Calculated properties

ZnCuAg2Ba2F14 (C2/c) | r2SCAN+U | volume: 13.7 Å³/atom
AuIr5Y6 (Immm) | DFT-r2SCAN | volume: 20.4 Å³/atom
IrSrNa2O4 (I-4m2) | DFT-r2SCAN | volume: 14.1 Å³/atom
Pt2Ge3 (R-3c) | DFT-r2SCAN | volume: 18.8 Å³/atom
Rb2TlInCl6 (P21/c) | r2SCAN+rVV10 | volume: 31.0 Å³/atom
SnAlSe (R-3m) | r2SCAN+rVV10 | volume: 28.1 Å³/atom
GaAg3Ba (Fmm2) | DFT-r2SCAN | volume: 24.1 Å³/atom
CaAgIn2 (Cmcm) | DFT-r2SCAN | volume: 24.1 Å³/atom
InSc2Sb (I-4m2) | DFT-r2SCAN | volume: 22.8 Å³/atom
Rb3YSc2Se6 (C2/m) | r2SCAN+rVV10 | volume: 28.1 Å³/atom
TlKSO4 (P21/m) | DFT-r2SCAN | volume: 18.0 Å³/atom
Ba3Zn4In2 (C2/m) | DFT-r2SCAN | volume: 29.8 Å³/atom